DFT results

Task: estimate the r²SCAN result for interstitial Cd diffusion in AlNTi2 (P6_3/mmc).
Answer: magnetic moment of Cd in the lowest-energy state 0 μ_B, ground-state relaxation volume 17.2 Å³, closest Cd-Ti contact in the lowest-energy structure 2.84 Å and closest Cd-Al contact in the lowest-energy structure 2.93 Å

Task: estimate the r²SCAN result for Cd diffusing by the vacancy mechanism in Hf (P6_3/mmc) (substituting for Hf, as a complex with a vacant Hf site).
Answer: Cd magnetic moment at the saddle point 0 μ_B, saddle-point relaxation volume -7.4 Å³ and minimum Cd-Hf distance at the transition state 2.89 Å

Task: estimate the r²SCAN result for interstitial Cd diffusion in NiSi (Pnma) (lattice parameters b < a < c).
Answer: Cd magnetic moment at the saddle point 0 μ_B, saddle-point relaxation volume 25.5 Å³, minimum Cd-Ni distance at the transition state 2.41 Å and minimum Cd-Si distance at the transition state 2.56 Å